Q: What does r2SCAN give for cubic perovskite caesium cadmium chloride (remark: without LO-TO splitting)?
A: The highest-frequency Γ mode without LO–TO splitting is 235 1/cm.

Task: estimate the r2SCAN result for BaIrBr₆ in R3̄m, No. 166.
Answer: electronic density of states near the Fermi level (within about 0.2 eV) 0.811 states/eV per atom

Task: estimate the PET-OMat-S (machine-learned potential) result for Hf₃Co₃Ni₃In₂Ga in Imm2, No. 44.
Answer: incompressibility 148 GPa

Task: estimate the PBEsol result for Zr₃ScCd₄ in I4mm, No. 107.
Answer: minimum optical phonon frequency ω_min at the Γ point (imaginary modes negative) 86.03 1/cm

Q: What does PET-OMAD-S+D3(BJ) (machine-learned potential) give for In3Ga2Al2As7 in R3m?
A: The volume is 24.3 Å3/atom.

Q: What does HSEsol give for Sc₂TiGa in P4/mmm, No. 123?
A: The volume is 19.2 Å3/atom.

Q: What does PET-OMat-S (machine-learned potential) give for NbPd5Zn in P4/mmm (remark: without LO-TO splitting)?
A: The highest-frequency Γ mode without LO–TO splitting is 232 1/cm.

Task: estimate the SCAN+rVV10 result for In₂Ga₂As₃P in C2, No. 5.
Answer: formation energy -0.33 eV/atom

Q: What does SevenNet-0 (machine-learned potential) give for Sc2NiAg in P4/mmm (remark: without LO-TO splitting)?
A: The highest-frequency Γ mode without LO–TO splitting is 232 1/cm.

Q: What does B3LYP give for Cs₄Na₂Li₂TeSe₃ in Fmm2, No. 42?
A: The minimum optical phonon frequency ω_min at the Γ point (imaginary modes negative) is -37.31 1/cm.

Task: estimate the r2SCAN result for Mg₂Zn₂SnGeO₈ in C2/m, No. 12.
Answer: mean electronic dielectric constant ε_∞ 3.640 and orientationally averaged refractive index in the long-wavelength limit 1.908

Q: What does r2SCAN give for In₂GaAlP₃As in Cm, No. 8?
A: The formation energy is -0.47 eV/atom.

Task: estimate the r2SCAN result for Mg₃N₂ (magnesium nitride) in R3̄c, No. 167.
Answer: volume 11.9 Å3/atom

Task: estimate the LDA result for FePb2 in P42/mnm (remark: not the ground state; doubtful: it includes the strain energy of another functional's geometry).
Answer: formation energy 0.51 eV/atom

Q: What does HSE06 give for Fe4Ir in I4/m (+1% uniaxial strain along [110])?
A: The electronic density of states near the Fermi level (within about 0.2 eV) is 0.348 states/eV per atom, the spin polarisation in the vicinity of the Fermi level is -35.58 %, the max. atomic spin moment m_s is 3.216 μ_B, the total energy per atom referenced to zero strain is 0.591 meV/atom and the longitudinal stress in uniaxial tension (+) or compression (−) is 1.477 GPa.

Task: estimate the PBEsol result for CsKBe₂Br₆ in Cm, No. 8 (-1.5% biaxial strain in the (100) plane).
Answer: volume 30.8 Å3/atom

Task: estimate the r2SCAN result for Ir3Ga in I4/mcm.
Answer: electronic density of states near the Fermi level (within about 0.2 eV) 0.739 states/eV per atom, G_Hill 110.9 GPa, Hill-averaged Young's modulus 296.3 GPa, elastic modulus C11 461.6 GPa, elastic modulus C12 220.1 GPa and elastic modulus C13 224.2 GPa

Q: What does HSE06 give for Pb₆ZnTe₇ in I4/mmm, No. 139?
A: The formation energy is -0.41 eV/atom.

Q: What does HSE06 give for Ta4Nb3 in P6/mmm (-3.6% biaxial strain in the (0001) plane, other dimensions held)?
A: The theoretical bandgap energy is 0.00 eV.

Q: What does HSE06 give for tetragonal SiS2 in I-42d (-1.6% biaxial strain in the (001) plane)?
A: The theoretical bandgap energy is 4.10 eV.

Task: estimate the r²SCAN+D3(BJ)-ATM result for BaCu2TiTe3Se in P1.
Answer: minimum optical phonon frequency ω_min at the Γ point (imaginary modes negative) 22.48 1/cm

Task: estimate the PBEsol result for K2HgSe in Fm-3m.
Answer: minimum optical phonon frequency ω_min at the Γ point (imaginary modes negative) 47.39 1/cm, mean electronic dielectric constant ε_∞ 6.721, orientationally averaged refractive index in the long-wavelength limit 2.593 and optical anisotropy Δn (n_e − n_o) 0.000

Q: What does r2SCAN give for MnFeCoSn in Pmmm, No. 47 (remark: doubtful)?
A: The incompressibility is 115 GPa.

Task: estimate the rVV10 result for D1a WNi₄ (remark: doubtful: it includes the strain energy of another functional's geometry).
Answer: formation energy -0.08 eV/atom

Q: What does PBEsol+D3 give for LiAgO2 in C2/m?
A: The formation energy is -0.88 eV/atom.

Task: estimate the PBEsol result for Cd3Y6Al2In in Immm.
Answer: formation energy -0.44 eV/atom

Task: estimate the SevenNet-0 (machine-learned potential) result for LuY₂Cu in P4/mmm, No. 123.
Answer: elastic modulus C44 11.26 GPa, ν (Hill average) 0.392, aggregate compressional wave velocity V_P 3.332 km/s, S-wave velocity of the polycrystalline material 1.405 km/s and Debye temperature derived from elastic moduli 158.6 K

Task: estimate the GFN1-xTB (tight binding) result for zinc-blende gallium(III) arsenide (+6.75% shear strain between [001] and [110]).
Answer: minimum optical phonon frequency ω_min at the Γ point (imaginary modes negative) 199.5 1/cm

Task: estimate the r²SCAN+D3(BJ) result for NbSnS₂Se₂ in P6̄m2, No. 187 (at 0.5 GPa).
Answer: volume 21.8 Å3/atom

Q: What does PBEsol give for YCrSi in P4/nmm, No. 129 (remark: not the ground state; doubtful)?
A: The formation energy is -0.45 eV/atom.

Task: estimate the GFN1-xTB (tight binding) result for SnSi₃CGe₃ in Pmm2, No. 25.
Answer: minimum optical phonon frequency ω_min at the Γ point (imaginary modes negative) 47.52 1/cm

Task: estimate the r2SCAN result for MgTlF3 in Pm-3m.
Answer: length of lattice vector a 4.080 angstrom, theoretical density 6.984 g/cm3, mean NN distance 2.209 angstrom and average nearest-neighbor distance around Mg (CN = 6) 2.040 angstrom